{"formula": "Zn-Cd-In-Ga compound Zn4Cd3InGa4", "sg": "I4mm", "xc": "r²SCAN+D3(BJ)-ATM", "computed bandgap energy [eV]": 0.00}
{"formula": "Li2AgAsS4", "sg": "I-42m", "case": "(100) surface, 5.5 Å film", "xc": "sX-LDA", "computed bandgap energy [eV]": 2.79}
{"formula": "strontium indium gold nitride Sr2InAuN2", "sg": "P4mm", "xc": "r2SCAN", "computed bandgap energy [eV]": 0.00}
{"formula": "Zr-Pt-Pd-Ga compound Zr2PtPdGa2", "sg": "P-6m2", "xc": "HSE06", "computed bandgap energy [eV]": 0.00}
{"formula": "Ti-Rh-Pt-Au compound TiRhPtAu", "sg": "I-4m2", "case": "(100) slab, 11.9 Å film", "xc": "r²SCAN+SOC", "computed bandgap energy [eV]": 0.00}
{"formula": "silver mercury aluminum selenide AgHg2AlSe4", "sg": "I-42m", "case": "(100) slab, 15.0 Å film", "xc": "LDA", "computed bandgap energy [eV]": 0.60}
{"formula": "Sb4Se3Te3", "sg": "Immm", "case": "(010) slab, 12.1 Å film", "measured": "bulk Sb2Se1.5Te1.5 (alloy): optical gap = 0.09 eV (optical properties)", "xc": "HSE06", "computed bandgap energy [eV]": 0.00}
{"formula": "rhodium zinc antimonide RhZnSb", "sg": "F-43m", "case": "(110) slab, 12.8 Å film", "xc": "HSE06", "computed bandgap energy [eV]": 0.00}